DFT results

* CH₃F on Si(111) terminated by one H atom per surface Si atom, molecular adsorption, coverage 0.87 nm⁻²: rev-vdW-DF2//r2SCAN+rVV10 (remark: not checked against measurements) adsorption energy E_ads (negative = exothermic) -0.13 eV
* hexafluorobutadiene adsorbed on TiN(111), with a full layer of NH in the places of the next N, molecular adsorption, coverage 1.08 nm⁻²: r2SCAN+rVV10 (remark: not checked against measurements; an idealized termination) adsorption energy E_ads (negative = exothermic) -0.49 eV
* H₂S adsorbed on bare TiSi₂(001), Strukturbericht type C54, molecular adsorption, coverage 0.64 nm⁻²: r2SCAN+rVV10 (remark: not checked against measurements; the thin slab distorts; the surface is metastable, as it has a lower form; at best metastable, as a reacted form is lower in r2SCAN+rVV10) adsorption energy E_ads (negative = exothermic) -0.92 eV
* SiHMe3 adsorbed on bare α-Al2O3(0001), molecular adsorption, coverage 0.73 nm⁻²: HSE06-D3//r2SCAN+rVV10 (remark: not checked against measurements; at best metastable, as a reacted form is lower in r2SCAN+rVV10) adsorption energy E_ads (negative = exothermic) -1.14 eV